Calculated properties

Crystal	Case	Functional	Remark	TS energy vs. gas-phase reactant [eV]
the reaction Ru(Me-amd)2(CO)2* → Ru(CH3NC(CH3)NCH2)(Me-amd)(CO)2* + H* on Ru(10-15) precovered with 11.8 H per nm²	1.69 nm² cell, Me-amd: N,N'-dimethylacetamidinate	r²SCAN+rVV10//rev-vdW-DF2	the same calculation in rev-vdW-DF2 missed its lab check on clean surfaces' barriers; any barrier to entering the layer is left out	-4.04